Simulation summary

Formula & Symmetry & System & Functional & Theoretical VBM–CBM gap [eV] \\
\hline
ordered Si0.5Sn0.5 & #186 & (0001)-plane biaxial strain: -1.5% & HSE06 & 0.9 \\